First-principles data

NbIr3 (Pm-3m)
functional: PW91
DOS near E_F (about ±0.2 eV): 0.408 states/eV per atom
average electron speed at the Fermi level: 6.040 10⁵ m/s

Si2GeSn (P3m1)
functional: LDA
remark: doubtful
DOS near E_F (about ±0.2 eV): 0.049 states/eV per atom

CoNiAl2 (Pmma), (100) surface, 6.1 Å film
functional: PBE
DOS near E_F (about ±0.2 eV): 0.604 states/eV per atom

ReS4W (Cm), atomically thin sheet, 2 ML
functional: PBEsol
DOS near E_F (about ±0.2 eV): 0.444 states/eV per atom